First-principles data

PET-OMat-S (machine-learned potential) run on trigonal Ga₂AlIn₃P₆ (space group P31m, #157), +2% biaxial strain in the (0001) plane, other dimensions held finished: energy relative to the unstrained cell = 9.151 meV/atom, mean in-plane stress, positive in tension = 2.970 GPa
SevenNet-l3i5 (machine-learned potential) run on trigonal Al₅GaN₆ (space group P31m, #157), +2% biaxial strain in the (11-20) plane, other dimensions held finished: energy relative to the unstrained cell = 11.85 meV/atom, mean in-plane stress, positive in tension = 8.465 GPa
PET-MAD-S 1.6 (machine-learned potential) run on hexagonal MoVLa₂N₄ (space group P6̄m2, #187), +3% biaxial strain in the (0001) plane finished: energy relative to the unstrained cell = 20.28 meV/atom, mean in-plane stress, positive in tension = 8.168 GPa
MACE-MPA-0+D3(BJ) (machine-learned potential) run on monoclinic Ti₅ZrN₄O₆ (space group Cm, #8), -1% biaxial strain in the (001) plane finished: energy relative to the unstrained cell = 2.641 meV/atom, mean in-plane stress, positive in tension = -3.577 GPa
rev-vdW-DF2 run on trigonal Sn₂S₃Se (space group P3m1, #156), -0.75% biaxial strain in the (0001) plane finished: energy relative to the unstrained cell = 1.239 meV/atom, mean in-plane stress, positive in tension = -1.080 GPa
PET-OMAD-S (machine-learned potential) run on tetragonal CuLaOSe (space group P4/nmm, #129), -2% biaxial strain in the (001) plane finished: energy relative to the unstrained cell = 5.824 meV/atom, mean in-plane stress, positive in tension = -2.648 GPa
PBE+D3 run on zinc blende BP, -3% uniaxial strain along [110], other dimensions held (remark: doubtful) finished: energy relative to the unstrained cell = 13.84 meV/atom, uniaxial stress, positive in tension = -13.16 GPa
SevenNet-l3i5 (machine-learned potential) run on rhombohedral InAg₄Mg₃ (space group R3̄m, #166), +1% biaxial strain in the (0001) plane, other dimensions held finished: energy relative to the unstrained cell = 1.719 meV/atom, mean in-plane stress, positive in tension = 1.392 GPa